Simulation summary

We ran transition-state theory on r²SCAN+rVV10 on an individual Mo adatom on Cu(110) at +3% (tensile) in-plane biaxial strain (remark: not checked against measurements; the adatom is metastable, as it's lower once it enters or rearranges the surface; the prefactor is assumed, and may be tenfold off) and found that its rate per path of exchange with a surface atom (25 °C) is 1.1e+08 s⁻¹, its rate per path of exchange with a surface atom (100 °C) is 7.3e+08 s⁻¹, its rate per path of exchange with a surface atom (250 °C) is 6.5e+09 s⁻¹ and its rate per path of exchange with a surface atom (400 °C) is 2.2e+10 s⁻¹.